compound & space group & theory & result \\
\hline
CuNiNb$_{2}$ & P4/mmm & r²SCAN & bare intraband plasma frequency ħω_p 6.68 eV; minimum principal-axis bare plasma energy ħω_p,min 5.43 eV; lowest plasmon energy 15.89 eV; plasmonic quality factor −ε$_{1}$/ε$_{2}$ at 633 nm 0.72; percentage of solar radiation absorbed by an opaque slab 33 %; fraction of daylight transmitted by a 10-nm-thick film 30 % \\
La8Zn2Ge & C2/m & r²SCAN & bare intraband plasma frequency ħω_p 2.21 eV; minimum principal-axis bare plasma energy ħω_p,min 1.94 eV; lowest plasmon energy 11.23 eV; plasmonic quality factor −ε$_{1}$/ε$_{2}$ at 633 nm 0.42; percentage of solar radiation absorbed by an opaque slab 33 %; fraction of daylight transmitted by a 10-nm-thick film 21 % \\
La2TaPt4Ge3 & P-4m2 & r²SCAN & bare intraband plasma frequency ħω_p 3.11 eV; minimum principal-axis bare plasma energy ħω_p,min 2.35 eV; lowest plasmon energy 14.93 eV; percentage of solar radiation absorbed by an opaque slab 51 %; fraction of daylight transmitted by a 10-nm-thick film 28 %; width of the energy range where the principal components of Re ε differ in sign 0.00 eV \\
Cu$_{6}$LaSr$_{2}$ & P6/mmm & r²SCAN & bare intraband plasma frequency ħω_p 4.40 eV; minimum principal-axis bare plasma energy ħω_p,min 3.84 eV; lowest plasmon energy 7.35 eV; plasmonic quality factor −ε$_{1}$/ε$_{2}$ at 633 nm 0.68; percentage of solar radiation absorbed by an opaque slab 38 %; fraction of daylight transmitted by a 10-nm-thick film 38 % \\
Ga$_{3}$InAg$_{4}$Sr$_{2}$ & P$\bar{4}$m2 & r²SCAN & bare intraband plasma frequency ħω_p 5.18 eV; minimum principal-axis bare plasma energy ħω_p,min 3.06 eV; lowest plasmon energy 10.04 eV; plasmonic quality factor −ε$_{1}$/ε$_{2}$ at 633 nm 1.2; percentage of solar radiation absorbed by an opaque slab 27 %; fraction of daylight transmitted by a 10-nm-thick film 36 % \\
AuTh & Cmcm & r²SCAN & bare intraband plasma frequency ħω_p 3.99 eV; minimum principal-axis bare plasma energy ħω_p,min 3.20 eV; lowest plasmon energy 13.66 eV; plasmonic quality factor −ε$_{1}$/ε$_{2}$ at 633 nm 0.36; percentage of solar radiation absorbed by an opaque slab 38 %; fraction of daylight transmitted by a 10-nm-thick film 26 % \\
Pt$_{3}$Li$_{2}$B & P4$_{3}$32 & r²SCAN & bare intraband plasma frequency ħω_p 3.10 eV; plasmonic quality factor −ε$_{1}$/ε$_{2}$ at 633 nm 0.32; percentage of solar radiation absorbed by an opaque slab 37 %; fraction of daylight transmitted by a 10-nm-thick film 25 %; ⟨ε$_{2}$^inter⟩ (800–2500 nm) 49 \\
Pd4Sb & Cmmm & r²SCAN & bare intraband plasma frequency ħω_p 5.62 eV; minimum principal-axis bare plasma energy ħω_p,min 5.20 eV; plasmonic quality factor −ε$_{1}$/ε$_{2}$ at 633 nm 0.31; percentage of solar radiation absorbed by an opaque slab 36 %; fraction of daylight transmitted by a 10-nm-thick film 27 %; width of the energy range where the principal components of Re ε differ in sign 0.00 eV \\